Within PET-OMat-S (machine-learned potential), In2PAs (space group P3m1) is found to have a shear modulus (Hill average) of 28.53 GPa, a Young's modulus (Hill average) of 72.47 GPa, an elastic constant C11 of 96.00 GPa, an elastic constant C12 of 33.17 GPa, an elastic constant C13 of 27.53 GPa and an elastic constant C33 of 104.1 GPa.
Within MACE-MPA-0 (machine-learned potential), ThAu intermetallic (space group Cmcm, no. 63) is found to have a shear modulus (Hill average) of 15.26 GPa, a Young's modulus (Hill average) of 43.24 GPa, a Poisson's ratio (Hill average) of 0.417, a longitudinal speed of sound in a polycrystal of 2.816 km/s, a transverse speed of sound in a polycrystal of 1.064 km/s and an elastic Debye temperature of 120.7 K.
Within PET-OMAD-S (machine-learned potential), Sc3YAl2N6 (space group Cm) is found to have a shear modulus (Hill average) of 59.05 GPa, a Young's modulus (Hill average) of 155.9 GPa, a Poisson's ratio (Hill average) of 0.320, a longitudinal speed of sound in a polycrystal of 7.529 km/s, a transverse speed of sound in a polycrystal of 3.875 km/s and an elastic Debye temperature of 553.3 K.
Within GGA-PBE, double perovskite Ba2ScNbO6 (space group Fm-3m, no. 225) is found to have a shear modulus (Hill average) of 91.89 GPa, a Young's modulus (Hill average) of 226.9 GPa, a Poisson's ratio (Hill average) of 0.235, a longitudinal speed of sound in a polycrystal of 6.706 km/s and a transverse speed of sound in a polycrystal of 3.947 km/s.